Calculated properties

DFT-r2SCAN run on monoclinic In3Nb4Ta2C3 [C2/c] finished: computed energy band gap = 0.0 eV
DFT-r2SCAN run on trigonal In3Cu8Mg [P3m1] finished: computed energy band gap = 0.0 eV